## Mg3Au4 in R-3, #148
DFT (r2SCAN) results
DOS at EF with SOC: 0.27 per eV per atom

## ordered Cs0.5Rb0.5CdSb in P4mm, #99
r2SCAN+rVV10 results
DOS at EF with SOC: 0.08 per eV per atom

## U5Ge4 in P6_3/mcm, #193
DFT (r2SCAN) results
DOS at EF with SOC: 1.14 per eV per atom

## ScRu2Sn2 in Pmmn
DFT (r2SCAN) results
DOS at EF with SOC: 0.57 per eV per atom